{"compound": "MgIr2S4", "space_group": "Fd-3m", "system": "temperature: 800", "method": "HSE06", "phonon thermal conductivity along c at 800 K from Boltzmann transport calculations with the HSE06 hybrid functional [W/m-K]": 10.66}